First-principles data

DFT (PBEsol) run on ordered In0.25Ga0.25Al0.5As0.25P0.5Sb0.25 (space group Pm, no. 6), 1 + 1 superlattice finished: average distance between In and its 4 nearest neighbours = 2.597 Å, average distance between Ga and its 4 nearest neighbours = 2.489 Å
DFT (PBE) run on InGaAlAs2Sb (space group Pmn21, no. 31), 2 + 2 superlattice finished: average distance between In and its 4 nearest neighbours = 2.702 Å
DFT (PBE) run on ordered Ga0.5Al0.25In0.25P (space group P222, no. 16), 3 + 3 superlattice finished: average distance between In and its 4 nearest neighbours = 2.539 Å